DFT results

[r²SCAN] zinc-blende ZnS in F-43m, Ir on Zn's site: Bader charge of the Ir atom (defect charge +2) = 0.62 e, Bader charge of the Ir atom (defect charge 0) = 0.46 e, Bader charge of the Ir atom (defect charge -1) = 0.20 e, Bader charge of the Ir atom (defect charge -2) = -0.04 e